Task: estimate the LAK on r2SCAN geometries result for an O atom (bonded to 2 Ga and 1 Zn at 1.85 to 1.96 Å) in amorphous GaZnO_x (Ga/Zn = 1/1) (defect-free, quenched sample 8) (remark: such values missed their lab check; a learned potential made the glass).
Answer: ¹⁷O quadrupole coupling constant (C_Q) 4.78 MHz

Task: estimate the HSE06 hybrid DFT result for a defect pair of Mn at the Ga position and Sc at the Ga position in gallium mononitride (GaN) (charge -1, spin 5/2, about Cs symmetry, nucleus: Ga with 4 N at 1.91 to 1.97 Å, 3.17 Å from the atom with the most spin).
Answer: ⁶⁹Ga nuclear quadrupole coupling eQV_zz/h -12.9 MHz, quadrupolar asymmetry parameter η_Q 0.37, N↑ − N↓ in the atom's Voronoi cell 0.007 electrons, s-orbital spin population in the atom's PAW sphere 0.002 electrons, p contribution to the site's PAW-sphere spin magnetisation 0.003 electrons and d contribution to the site's PAW-sphere spin magnetisation 0.002 electrons

Task: estimate the ωB97M-V/C-PCM//B3LYP-D4 result for the attack of F⁻(aq) that cleaves the Ti–O linkage in TiF3–OSi(OH)3 (a molecular model of titanium silicate) (3 further explicit waters, etchant at 1 mol/L, an alternative to the lowest path found, a path on which the metal first binds the new group) (remark: this method missed its lab check; the vibrations don't confirm a saddle; the metal has fewer neighbors than in many solids, so may react far more easily than its film; the metal may hold too few waters; ωB97M-V's barriers on metals are below measured ones; forms with a further bridge, which can be much lower, were left out).
Answer: ΔG‡(25 °C, largest rise from reactants or any earlier minimum) 50.7 kJ mol⁻¹

Q: What does rev-vdW-DF2 give for the reaction Rh(hfac)(CO)2* → Rh(CO)2* + hfac* on Rh(211) precovered with 5.6 Al per nm² (1.78 nm² cell, hfac: hexafluoroacetylacetonate) (remark: this method missed its lab check on clean surfaces' barriers; it binds differently on the clean surface; DFT didn't follow the whole path; the clean surface's value is doubtful)?
A: The ΔΔE_TS (covered − clean, each vs. gas phase) is -0.10 eV.

Task: estimate the rev-vdW-DF2 result for atomic H adsorbed on Ru/Si-terminated CsCl-type RuSi(110) precovered with 10.3 Si per nm² (0.97 nm² cell).
Answer: closest H(ads)–Si(surf) contact 1.50 Å

Q: What does HSE06-D3(BJ)//r2SCAN+rVV10 give for the reaction AlI* + F* + SiI4(g) → AlI2* + SiFI3(g) at a top Al atom (originally bonded to 6 F) on α-AlF3(01-12) at the hexacoordinated surface site (1.92 nm² cell) (remark: not checked against measurements; a state may be metastable)?
A: The ΔE_uptake of the ligand is 0.49 eV.

Task: estimate the HSE06 ΔSCF result for an O atom (bonded to 1 H at 1.03 Å, 1 Si at 1.63 Å and 1 Hf at 2.17 Å; bonded to the added H; 0.8 Å into the amorphous SiO2 from the interface) at interstitial H (charge +1; 0.6 Å into the amorphous SiO2 from the interface) in a stack of monoclinic-phase (001) HfO2 on top of a-SiO2 (remark: atoms' shifts narrowly missed their lab check; one small model of the interface).
Answer: XPS binding-energy shift of O 1s from the same atom's defect-free value 2.68 eV

Task: estimate the HSE06 on r2SCAN geometries result for an O atom (bonded to 1 In and 3 Zn; to 1 In and 2 Zn without the defect; 3.93 Å from the defect) at interstitial H (charge -1; as H on metal; nearest metals In at 1.8 Å, Ga at 2.0 Å, Zn at 2.0 Å, Ga at 2.8 Å and Ga at 3.1 Å) in amorphous In-Ga-Zn-O (In:Ga:Zn = 3:2:1) (remark: such values missed their lab check; a learned potential made the glass; usually not the lowest form at this charge).
Answer: ¹⁷O quadrupole coupling constant (C_Q) 2.43 MHz

Q: What does r2SCAN on r2SCAN+rVV10 geometries give for intact adsorbed EtSH on hydroxylated m-HfO2(001) at a bridging OH coverage of 7.6 nm⁻² (coverage 0.95 per nm²)?
A: The vacuum level (VL) shift due to the adsorbate, referenced to the adsorbate-free surface is -0.66 eV.

Task: estimate the HISS result for carbon interstitial near the heterointerface of an amorphous Al2O3 film on amorphous InGaZnO4 (0.8 Å into the amorphous InGaZnO4 from interface 1, bonded to 1 Ga + 1 O at charge +2, Fermi level at the VBM of amorphous InGaZnO4, against graphite) (remark: one site in one model; not converged with the cell's size; not checked against measurements).
Answer: ΔH_f (q = +2) -3.77 eV

Q: What does G0W0@ωB97X-D3(BJ)//ωB97X-D3(BJ) give for gaseous SiMe2Br (name: bromodimethylsilicon) (remark: not checked against measurements)?
A: The IE of occupied level 1, numbered from the top with degenerate levels merged is 8.1 eV, the IE of occupied level 2, numbered from the top with degenerate levels merged is 10.5 eV, the IE of occupied level 3, numbered from the top with degenerate levels merged is 10.8 eV, the IE of occupied level 4, numbered from the top with degenerate levels merged is 11.1 eV, the IE of occupied level 5, numbered from the top with degenerate levels merged is 11.9 eV and the IE of occupied level 6, numbered from the top with degenerate levels merged is 12.0 eV.

Q: What does HSE06-D3(BJ)//r2SCAN+rVV10 with a ωB97M-V cluster correction give for the reaction Ta-O-H* + InMe3 → Ta-O-InMe2* + CH4 (next cycle's ligand exchange; following O-H* + TaCl5 → O-TaCl4* + HCl and then O-TaCl4* + H2O → O-TaCl3(OH)* + HCl and then O-TaCl3(OH)* + H2O → O-TaCl2(OH)2* + HCl and then O-TaCl2(OH)2* + H2O → O-TaCl(OH)3* + HCl and then O-TaCl(OH)3* + H2O → O-Ta(OH)4* + HCl; the grafted Ta is bonded to one O and one OH of the surface) on α-cristobalite SiO2(101) with 4.9 single silanols per nm² (1.63 nm² cell) (remark: r2SCAN+rVV10 missed its lab check on barriers)?
A: The transition-state energy above the adsorbed reactants is 0.42 eV, the ΔE_TS (vs. separated reactants) is -0.63 eV and the reverse activation barrier E_a,r with respect to the adsorbed products is 1.59 eV.